Simulation summary

r2SCAN meta-GGA predicts that Hf2NbAl (Cmcm) has a lattice parameter a of 6.356 angstrom, a b of 9.934 angstrom, a c lattice constant of 4.889 angstrom, a density of 10.26 g cm⁻³, an average nearest-neighbor distance of 2.887 angstrom and a smallest first-neighbour distance of hafnium of 2.877 angstrom.